With HSE06@PBE, we obtain for a 2D sheet of Hf2ZrS4Se2 an EA of 4.66 eV.
Calculations on δ2-MoN with PET-MAD-S 1.6 (machine-learned potential) yield a C44 of 129.7 GPa.
With PBE, we obtain for B1 YN a ΔH_f of -1.73 eV atom⁻¹. When YN (Fm-3m) is measured, the formation enthalpy is -299.2 kJ/mol (cubic, 298 K).
Calculations on a 2D sheet of ScInSe3 with RPBE (remark: doubtful) yield an EA of 4.07 eV.
Calculations on hexagonal TaWS4 in No. 187 ((0001) in-plane biaxial strain of +1.5%) with LDA yield an electronic DOS in a window of about ±0.2 eV centered on the Fermi energy of 0.419 states/eV per atom.
Calculations on a 2D sheet of ordered InSe0.5S0.5 with PBE0@PBE yield a calculated minimum direct energy gap of 3.355 eV.
Calculations on rhombohedral AuAlO2 in No. 166 with SevenNet-0 (machine-learned potential) yield a compression modulus of 178 GPa.
With r²SCAN+rVV10, we obtain for beta-H2CoO2 ((0001) in-plane biaxial strain of -1.5%) a spin polarization around the Fermi energy of -100 %, a maximum local spin moment of 2.703 μB, a strain energy per atom of 1.701 meV/atom and an average of the two in-plane principal stresses (tension taken as positive) of -2.606 GPa.
Calculations on monoclinic HfTiIr2Si4 in No. 6 (uniaxial strain ε = -2% along [010]) with SCAN yield an electronic DOS in a window of about ±0.2 eV centered on the Fermi energy of 0.499 states/eV per atom.
With AM05, we obtain for trigonal Ru2PtAg in No. 156 an electronic DOS in a window of about ±0.4 eV centered on the Fermi energy of 0.708 states/eV per atom.
With rev-vdW-DF2, we obtain for tetragonal MnSiF6 in No. 123 a mean atomic volume of 14.6 Å^3/atom.
With PBEsol, we obtain for orthorhombic BaSrRu2O6 in No. 38 a maximum first-shell bond length around strontium of 2.599 Å.
Calculations on rhombohedral Ga2S3 in No. 167 ((0001) in-plane biaxial strain of +2.4%) with HSE06 (remark: doubtful: the step to a band edge, which was taken from another method's bands, may not hold here) yield a calculated minimum direct energy gap of 1.233 eV. Experiment gives unstrained Ga2S3 (α, monoclinic, Cc) an optical gap of 3.44 eV.
Calculations on tetragonal Sn2GeSiO8 in No. 82 ((110) in-plane biaxial strain of -0.8%) with PBEsol yield a strain energy per atom of 1.192 meV/atom and an average of the two in-plane principal stresses (tension taken as positive) of -2.074 GPa.
Calculations on tetragonal NaLaTa2O6 in No. 123 with SevenNet-l3i5 (machine-learned potential) yield a mean atomic volume of 13.2 Å^3/atom.
Calculations on WC-type VN with PBEsol yield a c-axis resistivity scaling figure of merit (ρ_0λ) of 54.59 10⁻¹⁶ Ω m².
With rev-vdW-DF2, we obtain for Sc2InGaO6 in P-3m1 (-1.6% biaxial strain in the (0001) plane) a CBM effective mass of 0.30 m_0.
With PBE, we obtain for tetragonal Ru2PtNi in No. 99 ((001) in-plane biaxial strain of -1.2%) a mean atomic volume of 13.4 Å^3/atom.
With PBE, we obtain for LuLa4Sc3Si4 in C2/m (+1% uniaxial strain along [001]) a calculated band-gap energy of 0.00 eV.
With GFN1-xTB (tight binding), we obtain for Ge in P43212 (+1.5% uniaxial strain along [110], other dimensions held) a strain energy per atom of 1.800 meV/atom and a uniaxial tensile stress (negative in compression) of 1.700 GPa.
Calculations on rhombohedral NbRu3O8 in No. 148 (uniaxial strain ε = -1.2% along [1-100]) with MACE-MPA-0 (machine-learned potential) yield a mean atomic volume of 10.3 Å^3/atom.
With LDA, we obtain for hexagonal Ni7AuIn4 in No. 187 (8 GPa) an electronic DOS in a window of about ±0.4 eV centered on the Fermi energy of 0.632 states/eV per atom.
Calculations on trigonal Sr2SbNbTe6 in No. 164 with PBEsol yield a ΔH_f of -0.55 eV atom⁻¹.
With SevenNet-l3i5 (machine-learned potential), we obtain for NbSF2 in P4/mmm (-1.5% biaxial strain in the (001) plane) a strain energy per atom of 7.364 meV/atom and an average of the two in-plane principal stresses (tension taken as positive) of -4.002 GPa.
With Stillinger-Weber (force field), we obtain for orthorhombic Cd3ZnTe2Se2 in No. 35 ((010) in-plane biaxial strain of -0.5%) a mean atomic volume of 29.2 Å^3/atom.
Calculations on magnesite (MgCO3) in No. 167 ((11-20) in-plane biaxial strain of +1.5%) with PBE (remark: doubtful) yield a hole effective mass m_h* harmonically averaged over directions of 3.023 m_0.
With HSE06, we obtain for a 2D sheet of InSe (biaxial strain ε_∥ = +0.5%) an EA of 4.29 eV.
Calculations on monoclinic Nb2W2Mo in No. 12 ((001) in-plane biaxial strain of -3%) with PBE yield an electronic DOS in a window of about ±0.2 eV centered on the Fermi energy of 0.485 states/eV per atom.
Calculations on tetragonal CaCuS2 in No. 123 with PBEsol yield a ρ of 3.632 g/cm^3, a mean nearest-neighbour distance of 2.438 Å, a unit-cell edge length a of 4.547 Å, a lattice parameter c of 3.710 Å and an avg. NN distance at the S site (2 neighbors) of 2.273 Å.
Calculations on GaAlP2 in Cm with r²SCAN+D3(BJ) yield a ΔH_f of -0.61 eV atom⁻¹.
Calculations on orthorhombic ScPb2NbO6 in No. 38 ((001) in-plane biaxial strain of +1%) with PBEsol (remark: doubtful) yield a distance from lead to the closest atom in its first coordination shell of 2.380 Å.
With LDA, we obtain for monoclinic Pb2ZrGeN4 in No. 8 ((100) in-plane biaxial strain of -1%) a hole effective mass m_h* harmonically averaged over directions of 0.665 m_0, a strain energy per atom of 1.634 meV/atom and an average of the two in-plane principal stresses (tension taken as positive) of -1.687 GPa.